CuSnAs2 [I-42d] by HSE → formation enthalpy 0.00 eV atom⁻¹